First-principles data

Within MS1, GaAl3N2Sb2 [P3m1] (remark: doubtful: it relaxed to a cell whose proportions differ from the given one's by over 8%) is found to have a formation energy per atom of -0.27 eV per atom.